First-principles data

Cr(NH3)2HP2O7·3H2O [P-1, No. 2] by HSE -> theoretical minimum direct band gap 5.87 eV
Ir2TiAl [I4/mmm, No. 139] by r²SCAN -> perceptual lightness L* 76, a* value -1, CIELAB b* -6, C* (CIELAB color) 6
Ba2VO2F5 [P-1, No. 2] by r2SCAN shifted to the HSE06 gap -> direct-transition absorption onset at α = 1 × 10⁴ cm⁻¹ 5.57 eV, theoretical E_onset − Eg 0.46 eV, direct-transition absorption onset at α = 10 × 10⁴ cm⁻¹ 5.73 eV, linear absorption coefficient (direct transitions, 589 nm) 0.00 per μm, η_max of an ideal 0.5 μm thick solar cell (direct transitions only) 0.0 %
C31H32BrN3O3 [P1, No. 1] by r2SCAN+rVV10 -> CBM effective mass 23.00 m_e